Simulation summary

LAK on r2SCAN geometries predicts that an O atom (bonded to 1 In, 1 Ga and 1 Zn; 3.92 Å from the defect) at interstitial H (charge -1; as H on metal; nearest metals Zn at 1.8 Å, In at 1.9 Å, In at 2.8 Å, Ga at 2.8 Å and In at 3.1 Å) in InGaZnO4 (amorphous, low density, 5.24 g/cm³) (remark: such values missed their lab check; a learned potential made the glass; usually not the lowest form at this charge; the sign means little, as η is near 1) has a C_Q(¹⁷O) of 4.16 MHz.

HSE06 on r2SCAN geometries gives an In atom (neighbours O at 2.13, 2.14, 2.14, 2.21, 2.21 and 2.51 Å; nearest metal Zn at 3.14 Å; 4.32 Å from the defect) at interstitial H (charge 0; as H on metal; nearest metals Zn at 1.7 Å, Zn at 1.8 Å, Zn at 2.9 Å, In at 3.1 Å and Zn at 3.2 Å) in amorphous In-Zn oxide (In:Zn = 1:2) (remark: a learned potential made the glass; this form is never the stable one in HSE06) a local s spin magnetization inside the PAW sphere of -0.002 electrons, a spin-up minus spin-down p occupancy of the atom's PAW sphere of -0.001 electrons and a l = 2 spin population in the atom's PAW augmentation sphere of 0.000 electrons.

DFT (r2SCAN) predicts that a Ga atom (bonded to 5 O at 1.91 to 2.03 Å) in a-InGaO (In:Ga = 1:5) (non-defective cell, melt-quench realization 1) (remark: such values missed their lab check; a learned potential made the glass) has a ⁷¹Ga quadrupolar coupling constant C_Q of 9.9 MHz and a quadrupolar asymmetry parameter η_Q of 0.32.

DFT (r2SCAN) gives HfO2 in the antipolar Pbca structure with a cation-site Te doping level of 12.5% (σ = 0, single SQS configuration, Hf28Te4O64) (remark: not checked against measurements) a shortest pseudocubic lattice parameter of 5.054 Å, a length of the middle pseudocubic axis of 5.097 Å and a longest pseudocubic axis of 5.271 Å.

r2SCAN+rVV10 predicts that the reaction N-H* + HfCp2Me2 → N-Hf(C5H5)2Me* + CH4 (HfCp2Me2 = bis(cyclopentadienyl)dimethylhafnium) on amorphous Si3N4 film surface with NH2 and NH site densities of 4.3 and 4.3 nm⁻², respectively (simulation cell cross-section 1.16 nm²) (remark: this method missed its lab check on barriers; its edge-sharing tetrahedra may be unusually reactive; one patch of a glass that a learned potential made; the slab has a lower form) has an activation barrier relative to the adsorbed state of 0.92 eV and an apparent barrier (transition state vs. separated reactants) of 0.06 eV.

ωB97X-D3(BJ) predicts that an intermediate of the gas-phase silylation Ru(MeCp)2 + SiH4 → Ru(MeCp)(SiH3) + MeCpH (singlet, whose only reacting bonds are the old Ru-C and the new Ru-Si; MeCpH: 1-methylcyclopentadiene) has a r_Ru–C (bond cleaved in the reaction) of 2.16 Å, a Ru–C Mayer BO (bond cleaved in the reaction) of 2.06, a r_H–Si (bond cleaved in the reaction) of 2.17 Å, a H–Si Mayer BO (bond cleaved in the reaction) of 0.16, a r_Ru–Si (bond formed during the reaction) of 2.33 Å and a Mayer bond order of the Ru–Si bond formed in the reaction of 0.89.

transition-state theory on HSE06-D3(BJ)//r2SCAN+rVV10 with a ωB97M-V cluster correction gives the etch step (*Si)GeHF2 + HCl(g) → *SiH + GeHClF2(g) (HCl breaking the last Ge-Si back bond) on (111)-oriented silicon in which every top surface atom carries one H atom (supercell cross-section 1.15 nm²) (remark: r2SCAN+rVV10 missed its lab check on barriers) a log10 of the reaction rate per free site in s⁻¹ from the gas phase at 1 Torr and 25 °C of -26.4, a log10 of the reaction rate per free site in s⁻¹ from the gas phase at 1 Torr and 250 °C of -14.0, a log10 of the reaction rate per free site in s⁻¹ from the gas phase at 1 Torr and 600 °C of -7.3, a log₁₀ of the surface reaction rate constant k (s⁻¹) from the adsorbed state at 25 °C of -20.9 and a log₁₀ of the surface reaction rate constant k (s⁻¹) from the adsorbed state at 250 °C of -6.9.

r2SCAN+rVV10//rev-vdW-DF2 predicts that *CH2NH2 → *CH2 + *NH2 on the Si-terminated (110) facet of Mo3Si (remark: not checked against measurements) has a ΔE_rxn (species adsorbed separately) of -0.24 eV.

DD-r2SCAN predicts that the H–H complex (H(i)–H(i)) in B1 MgO (minimum-energy configuration at every charge state) (remark: not checked against measurements) has a relaxation volume in charge state 0 of 12.7 Å³, a slope of the defect formation energy versus biaxial strain in the (001) plane (tensile positive) for charge state 0 of -201 meV/%, a strain sensitivity of the defect formation energy under [110] uniaxial tensile stress, signed minimum over orientations (q = 0) of -122 meV/% and a maximum ∂E_form/∂ε over orientations, uniaxial tension along [110] with lateral relaxation, charge state 0 of -67 meV/%.

r2SCAN+rVV10 predicts that Al grown pseudomorphically on Pd(111) (2 ML) (remark: the program warned about an electronic state; the slab's magnetism may be an artefact) has a workfunction of 4.05 eV, a shortest bond from the contact layer to a substrate Pd atom of 2.52 Å, a Bader charge q per atom, first atomic layer of 1.08 e and an absolute Hirshfeld spin moment per atom of the top layer of 0.01 μB.

hybrid DFT (HSE06) gives monoclinic (P21/c) Hf0.5Zr0.5O2 with Se on 3.12% of the anion sites (σ = 0, single SQS configuration, Hf16Zr16O62Se2) (remark: not checked against measurements) a mean electronic dielectric constant of 4.69.

r2SCAN-D4//ωB97X-D3(BJ) gives the splitting of ReS(g) into atomic rhenium and atomic sulfur (remark: not checked against measurements; a ground state's spin is unsure) a 0 K bond dissociation energy of 4.53 eV.